First-principles data

| crystal | space group | case | theory | net magnetization [μB/atom] |
|---|---|---|---|---|
| cubic Hf3 N1 V1 | Pm-3m | on the lattice of Hf3TiN | HSE | 0.40 |